Calculated properties

SevenNet-l3i5+D3(BJ) (machine-learned potential) gives Sr2AgO2I in R-3m an elastic constant C44 of 12.01 GPa, a Poisson's ratio (Hill average) of 0.354, a longitudinal speed of sound in a polycrystal of 3.875 km/s, a transverse speed of sound in a polycrystal of 1.843 km/s and an elastic Debye temperature of 212.2 K.
hybrid DFT (HSE06) gives BaPtZn3 in Pm-3m a Poisson's ratio (Hill average) of 0.325.
DFT (LDA) predicts that Y2C3N6 in C2/m (remark: doubtful: it includes the strain energy of another functional's geometry) has an energy of formation of -1.0 eV per atom.
DFT (LDA) gives Ni5Ag3In4 in P3m1 (remark: doubtful: it includes the strain energy of another functional's geometry) an energy of formation of 0.1 eV per atom.
SevenNet-l3i5 (machine-learned potential) gives Zr4C2NO in R-3m an energy of formation of -1.5 eV per atom.
DFT (r2SCAN) gives MgZn5S6 in C222 a lattice constant a of 5.431 Å, a lattice constant b of 16.30 Å, a lattice constant c of 5.429 Å, a density of 3.756 g/cm³, a mean distance to the nearest neighbour of 2.344 Å and a shortest distance from Mg to its first shell of neighbours of 2.421 Å.
LDA (VWN) predicts that Fe2ZnSi in P4/mmm (+3% uniaxial strain along [001]) has a net moment of 0.3 μB per atom.
MACE-MPA-0 (machine-learned potential) gives Pd2AuCuSn4 in P312 a volume of 21 Å³ per atom.
hybrid DFT (HSE06) gives PbLaBiZrO6 in R3 a density of 7.692 g/cm³, a mean distance to the nearest neighbour of 2.175 Å, a lattice constant a of 6.100 Å, a lattice constant c of 14.92 Å and a mean distance from the Pb site to its 6 nearest neighbours of 2.532 Å.
rSCAN gives Cs2N3Br in P4/mbm a calculated smallest direct gap of 4.489 eV.
DFT (PBEsol) gives GeSi3 in P-4m2 (on the lattice of SnSi3) an elastic constant C33 of 106.8 GPa, an elastic constant C44 of 59.95 GPa, a Poisson's ratio (Hill average) of 0.106, a longitudinal speed of sound in a polycrystal of 6.511 km/s, a transverse speed of sound in a polycrystal of 4.322 km/s and an elastic Debye temperature of 493.3 K.
rSCAN gives CoIrGe2 in P21 a density of states within about 0.2 eV of the Fermi level of 0.340 states/eV per atom.